Calculated properties

r2SCAN on r2SCAN+rVV10 geometries predicts that a surface Ti atom (bonded to 6 O; 1.5 Å below the adsorbate-free surface's top heavy atom) beside intact adsorbed EtCOOH on (001)-oriented anatase TiO2 after surface hydroxylation (4.7 × 10¹⁴ terminal OH groups/cm²) (coverage 0.78 per nm²) (remark: the real surface's full reconstruction is left out) has a ground-state q_Bader(Ti) of 2.29 e and a Bader charge on core-ionised Ti, counting the hole's positive charge of 2.10 e.